DFT results

r²SCAN+rVV10 gives a top Cr atom (originally bonded to 5 O) carrying 3 CH3COO (the surface has 3 H on its O atoms) on bare Cr2O3(01-12) (1.32 nm² cell) (remark: a state may be metastable) a Bader charge on Cr of 1.87 e, a total Bader charge on the ligands of -2.08 e, an outward shift of the Cr atom of 1.16 angstrom, a minimum Cr-surface bond length of 1.89 angstrom and a number of remaining Cr–surface bonds of 3.

harmonic transition-state theory on RPBE//rev-vdW-DF2 gives the reaction BH₃* + F* → BH₂* + HF* on Ir(211) precovered with 12.8 F per nm² (1.09 nm² of surface per periodic cell) (remark: the layer rearranges into a higher form than its reference, and a lower one may exist) a base-10 logarithm of the per-site forward rate constant in s⁻¹ at 200 °C and unit coverages of -6.3, a base-10 logarithm of the per-site forward rate constant in s⁻¹ at 300 °C and unit coverages of -2.8 and a base-10 logarithm of the per-site forward rate constant in s⁻¹ at 400 °C and unit coverages of -0.4.

r²SCAN+rVV10 predicts that the reaction Si-O + NH3 → Si-NH2 + H-O of one molecule with one Si-O bond in amorphous Y₂Si₂O₇ network (at one 1.65 Å bond picked for a low product, with the attacked Si bonded to 4 O, and the leaving O to 1 Si and 2 Y at angles of 92° and 122° to the bond, at the transition state) (remark: a learned potential made the glass; other bonds change too) has a Bader effective charge of the Si being attacked of 3.19 e, a Bader charge on the leaving O atom of -1.41 e, a Bader charge q of the N from the incoming molecule of -1.62 e and an atoms-in-molecules (AIM) net charge of the transferred hydrogen of 0.53 e.

RPBE ΔSCF on r²SCAN+rVV10 geometries predicts that an O atom (in Cl3OW; bonded to W, and to Co of the surface) of reacted WOCl4 (split into Cl3OW (on Co) and Cl (on Co)) on pristine cobalt (0001) substrate (coverage 1.19 × 10¹⁴ cm⁻²) (remark: not checked against measurements; other products may be lower) has an O 1s BE shift (after adding the work function of the surface without adsorbates, reference: O attached to W in WOCl₄ vapor) of -3.57 eV.

r²SCAN predicts that polar orthorhombic (Pca21) Hf₀.₂₅Zr₀.₇₅O₂ with Sc on 12.5% of the cation sites and compensating vacancies on 3.12% of the O sites (zero pressure, single Zr₂₁Hf₇Sc₄O₆₂ SQS realization, uniform (no nucleation or domain walls) switching via Pbcm with through-plane O displacement past the cations) (remark: the same calculation in r2SCAN+rVV10 missed its lab check; real films switch at far lower fields) has an intrinsic coercive field for forward switching, from the steepest slope of the energy path of 18.3 MV/cm and an Ec,int from the path's maximum slope, backward direction of 19.9 MV/cm.

PBEsol predicts that 1L-HfOF₂ in the NbOI₂-type phase (initialized with a polar distortion and relaxed) (remark: the same calculation in r2SCAN+rVV10 missed its lab check; it has no polar well) has a ferroelectric displacement of the metal cations along the M–O chain axis of 0.000 angstrom.

r²SCAN+rVV10//rev-vdW-DF2 gives the reaction Ru(dmbd)(CO)3* → Ru(dmbd)(CO)2* + CO* on Ru(0001) precovered with 3.8 CO per nm² (1.59 nm² cell, dmbd: 2,3-dimethylbutadiene) (remark: the same calculation in rev-vdW-DF2 missed its lab check on clean surfaces' barriers) an apparent activation barrier, referenced to the gas-phase reactant of -4.16 eV.

r²SCAN+rVV10 gives a shorted capacitor of polar (Pca21) ZrO2 (111) between Ru(0001) electrodes (6 cation planes thick, hcp Ru strained to fit the film, abrupt single-domain model, polarization counted from cubic fluorite, with 1 O removed for each outermost cation at its top interface, polarized toward the top interface) (remark: not checked against measurements) an internal electric field along the film normal (positive along the polarization) of -2.2 MV/cm.